Calculated properties

Y(CN2)F (#11), mobile holes (h⁺) / r2SCAN+SOC / peak thermoelectric power factor per relaxation time at room temperature for a thermopower magnitude of 100 μV/K or more: 9.6 ×10¹⁰ W/(m K² s)